First-principles data

DFT (r2SCAN) run on Ti4Au6N3 (0001) (R-3m) finished: surface energy per unit area = 0.96 J/m2
DFT (r2SCAN) run on TlTiTe2 (01-13) (P-3m1) finished: surface energy per unit area = 0.26 J/m2